reaction 7 Al(CH3CH(CH2)CH3)3(g) + 2 Ni(CH2CHCH2)Cp(g) → Ni2Al3(s) + 2 Al(CH3CH(CH2)CH3)2(CH2CHCH2)(g) + 2 AlCp(g) + 17 CH3C(CH2)CH3(g) + 17/2 H2(g) by ωB97M(2) with measured sublimation enthalpies and rev-vdW-DF2's formation energy of the solid (remark: the same calculation in ωB97M-V missed its lab check) => ΔH(298 K) of reaction 11.48 eV
monoclinic zirconium oxide, Zr interstitial (Zr_i), total magnetic moment 0 μB for q = 0 and 1 μB for q = -1, metastable configuration at q = 0 by r²SCAN (remark: this method missed its lab check) => charge-state transition level (0/1-) referenced to the VBM 4.13 eV, charge-state transition level (0/1-) under the CBM 0.02 eV
rhombohedral lanthanum aluminum oxide, Au on the La site (AuLa) by HSE06 => nearest-neighbor Au-O distance (charge state -3) 2.73 Å, gold displacement from the lattice site in the -3 charge state 0.02 Å, nearest-neighbor Au-O distance (charge state -4) 2.82 Å, gold displacement from the lattice site in the -4 charge state 0.02 Å
first transition state encountered when HF and H3O⁺ jointly cleave the In-N bond of In(NH2)2(NH3)-NHIn(NH2)2(NH3) (a cluster representing InN) in aqueous solution, 3 further explicit waters, etchant at 1 mol/L, its parts already together, a path on which the metal first binds the new group; at this point: In-F forms by B3LYP-D4/C-PCM => In–N(leaving group) distance 2.154 Å, imaginary frequency magnitude 66 cm-1, bond-forming In–F distance 2.990 Å, angle between the incoming and leaving groups at the reaction center 70 degrees
a (001) superlattice of perovskite BaTiO3 and BaZrO3, 2 and 2 cation planes in turn, stress-free, space group Pnc2, pseudocubic axes a ≤ b, single domain at 0 K and fixed strain by r2SCAN+rVV10 with PBEsol's Born charges and ε∞ (remark: this method missed its lab check; the cell is polar, so this may be a frozen ferroelectric's response) => minimum eigenvalue of the total (electronic + ionic) dielectric tensor 28.1, intermediate principal static relative permittivity 33.6, largest principal static dielectric constant 55.1
pristine InP(110), etch step *In + *PH2 + HF(g) → *In-F + PH3(g) (HF turning PH2 into PH3; once the site has reacted with 2 HF), cell area 1.47 nm² by HSE06-D3(BJ)//r2SCAN+rVV10 (remark: not checked against measurements; a better way to the gas may need less; a higher saddle may lie on the way; the saddle covers only a later part of the step) => overall activation barrier including desorption (largest uphill energy difference from any state to a later one) 1.36 eV
bare TiO2 anatase (001), etch step CH3Cl(g) → CH3 (on 1 O) + Cl (on 1 Ti), with the surface's Ti-O parted (CH3Cl breaking its C-Cl bond), 1.28 nm² supercell by ωB97M-V//r2SCAN+rVV10 (remark: not checked against measurements; the surface is metastable, as it has a lower form) => adsorption energy of the reactant in the initial state, negative when bound -0.59 eV, reaction energy from the separated reactants to the product -1.45 eV
clean Ru(0001), Ti atom (bonded to 4 O) of intact adsorbed Ti(OiPr)4, adsorbed at an areal density of 0.63/nm² by r2SCAN ΔSCF on r2SCAN+rVV10 geometries (remark: not checked against measurements; less sure for a transition metal in a compound) => core-level Ti 2p3/2 binding-energy shift (relative to Ti bonded to 4 O in gaseous Ti(OiPr)4, after adding the adsorbate-free surface's work function) -1.31 eV, initial-state part of the Ti 2p3/2 shift (relative to Ti bonded to 4 O in gaseous Ti(OiPr)4, after adding the adsorbate-free surface's work function) 2.10 eV, final-state (screening) part of the Ti 2p3/2 shift (relative to Ti bonded to 4 O in gaseous Ti(OiPr)4, after adding the adsorbate-free surface's work function) -3.41 eV
hydroxylated monoclinic HfO2(-111), with 2.3 terminal OH and 2.3 bridging OH per nm², Cl atom (in Cl3Ge; bonded to Ge) of reacted GeCl4 (split into Cl3Ge (on Hf and O) and Cl (on Hf)), coverage 0.76 per nm² by HSE06 ΔSCF on r2SCAN+rVV10 geometries (remark: its lab check passed, but had no case like this; other products may be lower) => Cl 2p3/2 BE (vs. E_vac of the adsorbate-free surface, one-point calibration to experiment) 203.67 eV
amorphous InZnO_x (In/Zn = 1/2), O atom (bonded to 1 In and 3 Zn; 3.47 Å from the defect) at interstitial H (charge -1; as a hydroxyl; nearest metals Zn at 2.4 Å, Zn at 2.4 Å, In at 2.6 Å, In at 2.7 Å and Zn at 2.7 Å) by r²SCAN (remark: such values missed their lab check; a learned potential made the glass; it may ionize in a larger cell; metals trap two of the electrons, and in HSE06 such forms are almost never as stable as charge +1; includes a lasting rearrangement of the glass) => C_Q(¹⁷O) -2.94 MHz, asymmetry parameter η of the electric field gradient tensor 0.47
bare wurtzite ZnO(10-10) surface, C atom (in C5HF6O2; bonded to 3 F and C; one of 2 alike) of reacted hexafluoroacetylacetone (enol) (split into C5HF6O2 (on Zn) and H (on O)), adsorbed at an areal density of 0.75/nm² by r2SCAN+rVV10 (remark: other products may be lower) => d_min(C–F) 1.33 Å, largest bonded C–F distance 1.35 Å, bond length d(C-C) 1.54 Å, vertical position with respect to the top non-H surface atom prior to adsorption 3.1 Å
dissociation of gaseous SnCl4(NH3) into SnCl4 and NH3 by CCSD(T)//ωB97X-D3(BJ) (remark: not checked against measurements) => bond dissociation energy at 0 K 0.59 eV